Calculated properties

the gas-phase dissociative ionization e⁻ + SiH3(OCH2CF3) → SiH2(OCH2CF3) + H⁺ + 2 e⁻ was studied in PBE0-D3(BJ)//ωB97X-D3(BJ) (remark: not checked against measurements), where its thermodynamic threshold (T = 0 K) equals 17.35 eV.
Within transition-state theory on rev-vdW-DF2//r2SCAN+rVV10, the reaction [C2H3O2]* + AlMe3 → Me* + [C2H3O2]AlMe2* (AlMe3 = trimethylaluminium) at a full inhibitor layer of acetic acid (bound by AcOH → C2H3O2* + ½ H2; 7.4 per nm²) on clean tungsten (110) surface (1.48 nm² periodic slab, gas held at 10 Pa) (remark: not checked against measurements; from a constrained structure, not a true saddle; the product can fall back, so it assumes a further step that takes 1 s; the top may be a constrained point on the way into the layer; with estimated vibrations) is found to have a log₁₀ of the net reaction rate per surface site (s⁻¹) at 150 °C, side reactions ignored of -24.2, a log₁₀ of the net reaction rate per surface site (s⁻¹) at 250 °C, side reactions ignored of -22.5 and a log₁₀ of the net reaction rate per surface site (s⁻¹) at 350 °C, side reactions ignored of -21.3.
Within LAK on r2SCAN geometries, an O atom (bonded to 2 In and 1 Ga at 1.85 to 2.17 Å) in low-density amorphous InGaZnO4 (4.75 g/cm³) (melt-quench model no. 5, without defects) (remark: such values missed their lab check; a learned potential made the glass) is found to have an oxygen-17 quadrupolar coupling C_Q of -3.69 MHz.
Within rev-vdW-DF2//r2SCAN+rVV10, the reaction SiHCl3(g) → SiCl3* + H* (dissociative adsorption) at two neighbouring atoms of a step's edge (bare Si and bare Si) on 4H-SiC(000-1) with single-bilayer steps and hydrogen passivation everywhere but the reaction site (slab model with a 2.62 nm² lateral cell) (remark: not checked against measurements; a structure isn't fully relaxed; its electronic state is in doubt) is found to have an adsorption energy before reaction, E(adsorbed) − E(separated) of -0.43 eV and a reaction energy from separated reactants to product of -3.09 eV.
A vacancy of Ga next to a vacancy of N in wurtzite GaN in P63mc (charge +3, spin 3/2, about Cs symmetry) was studied in r2SCAN on HSE06 geometries (remark: a state with opposed spins is lower; the ground state is unsure), where its total gallium spin population equals -0.04 electrons and its total nitrogen spin population equals 3.04 electrons.
the reaction Rh(cyclo[CH2CH2CHCHCH2CHCHCH])(EtCp)* → Rh(EtCp)* + cyclo[CH2CH2CHCHCH2CHCHCH]* on Rh(211) was studied in harmonic transition-state theory on r2SCAN+rVV10//rev-vdW-DF2 (remark: the same calculation in rev-vdW-DF2 missed its lab check on barriers; close to its periodic image, so may depend on the cell's size; the barrier may be far too high, as the path may not begin at the reactant's lowest pose; the slab's lower magnetic state isn't used), where its log10(kf/s⁻¹) at 200 °C equals 4.3, its log10(kf/s⁻¹) at 300 °C equals 5.9, its log10(kf/s⁻¹) at 400 °C equals 7.0 and its common logarithm of the rate constant of the back reaction in s⁻¹ per site, at 300 °C and unit coverages equals -3.4.
Within hybrid DFT (HSE06), an O vacancy near the interface of Al2O3 on Al0.25Ga0.75N(0001) (1.1 Å into the amorphous Al2O3 from interface 1, the Ga face, (0001), of Al0.25Ga0.75N against Al2O3, at a site bonded to 2 Al + 1 Ga) (remark: one site in one model; a metastable level; this method missed its lab check) is found to have a +1/0 CTL relative to the Al0.25Ga0.75N VBM of 2.60 eV, a trap level (+1/0) below EC of Al0.25Ga0.75N of 1.12 eV, a (+1/0) charge transition level above the a-Al2O3 VBM of 2.91 eV and a separation between the amorphous Al2O3 conduction-band edge and the +1/0 trap level, EC − Et of 2.53 eV.
Within harmonic transition-state theory on r2SCAN+rVV10//rev-vdW-DF2, cleavage of hydrogen from surface-bound RuH(PF3)2, with Ru(PF3)2 and H both staying adsorbed, on RuAl(100) terminated by aluminum (remark: the same calculation in rev-vdW-DF2 missed its lab check on barriers) is found to have a log10(kf/s⁻¹) at 200 °C of 4.6, a log10(kf/s⁻¹) at 300 °C of 6.2, a log10(kf/s⁻¹) at 400 °C of 7.3 and a common logarithm of the rate constant of the back reaction in s⁻¹ per site, at 300 °C and unit coverages of 10.7.
adsorbed MoO2Cl2 + adsorbed H → adsorbed MoO2Cl + adsorbed HCl on Si-terminated Mo3Si(110) was studied in RPBE//rev-vdW-DF2 (remark: this method puts whole depositions too far uphill), where its ΔEr (each adsorbed species calculated separately) equals 0.14 eV.
OH-covered Co/Si-terminated CoSi2(110) (slab area 1.21 × 10⁻¹⁴ cm² per cell) was studied in rev-vdW-DF2 (remark: not checked against measurements; the surface itself rearranges; may be far too high, as forms that rebuild the surface were set aside), where its average formation energy per adsorbate with respect to H2O and H2 gases, 14.0 adsorbates/nm² equals -0.79 eV.
One Cl2 molecule in glassy SiO2 of low density (at the migration bottleneck of one glass model, inside a ring with 10 Si and 10 O members, centred 2.78 Å from the nearest atom before gas insertion, tightest contact 2.86 Å from guest Cl to host O) was studied in r2SCAN on r2SCAN+rVV10 geometries (remark: not checked against measurements; the glass is a bond-switching model), where its percolation barrier for permeation through the glass, measured from the free gas equals 0.26 eV and its diffusion activation energy ED (maximum along the most favourable pathway through the glass, measured from the most stable site) equals 0.48 eV.
the reactant-side complex on the gas-phase potential energy surface for Ru(C6H6) + Si(NH2)4 → RuH(NHSi(NH2)3)(C6H6) (triplet; second reactant: a molecular model of an amino group; surface modeled: silicon nitride) was studied in PW6B95-D3(BJ)//ωB97X-D3(BJ) (ωB97X-V for some structures) (remark: not checked against measurements), where its H(298 K) − ΣH(free reactants, 298 K) equals -105.6 kJ mol⁻¹.
Within harmonic transition-state theory on optB88-vdW//rev-vdW-DF2, surface decomposition of CHCHCHCHC* to CHCCHCHC* + H* on the Al termination of θ-CuAl2(001) (remark: the same calculation in rev-vdW-DF2 missed its lab check on barriers) is found to have a log10(kf/s⁻¹) at 200 °C of 7.0, a log10(kf/s⁻¹) at 300 °C of 8.1, a log10(kf/s⁻¹) at 400 °C of 8.9 and a common logarithm of the rate constant of the back reaction in s⁻¹ per site, at 300 °C and unit coverages of 5.3.
A Ga atom (bonded to 5 O; 2.70 Å from the defect) at interstitial H (charge -1; as a hydroxyl; nearest metals Ga at 2.5 Å, Ga at 2.5 Å, Ga at 2.6 Å, Ga at 2.7 Å and Ga at 2.7 Å) in amorphous Ga2O3 (a-Ga2O3) was studied in LAK on r2SCAN geometries (remark: such values missed their lab check; a learned potential made the glass; metals trap two of the electrons, and in HSE06 such forms are almost never as stable as charge +1; includes a lasting rearrangement of the glass), where its ⁷¹Ga quadrupolar coupling constant C_Q equals 9.9 MHz.
Within LC-ωPBE-D3(BJ)/SMD//B3LYP-D4, HF2⁻ attack on Si(OH)3-OH in aqueous solution with Si–O bond cleavage (with 3 extra explicit water molecules and 1 M etchant, via an associative route) (remark: this method missed its lab check) is found to have a Gibbs free energy of the reactant complex relative to the separated reactants at 25 °C of 11.2 kJ mol⁻¹, an activation free energy ΔG‡ from the isolated reactants to TS1 at 25 °C (H transfer with formation of the Si-F bond) of 55.4 kJ mol⁻¹, a ΔG(INT1, adduct) at 25 °C relative to separated reactants of 32.9 kJ mol⁻¹, a Gibbs free energy of TS2 (2 H transfers) relative to the separated reactants at 25 °C of 39.8 kJ mol⁻¹, a second-intermediate free energy referenced to the free reactants (adduct, 25 °C) of 31.1 kJ mol⁻¹ and a ΔG(TS3, Si–O cleavage) vs. separated reactants at 25 °C of 37.6 kJ mol⁻¹.
the reaction Si2H6* + I* → SiH3SiH2* + HI* on Si-terminated ZrSi2(021) (axes c < a < b) was studied in optB88-vdW//rev-vdW-DF2 (remark: not checked against measurements; a pose with a barely broken bond is lower), where its ΔEr (each adsorbed species calculated separately) equals 0.63 eV.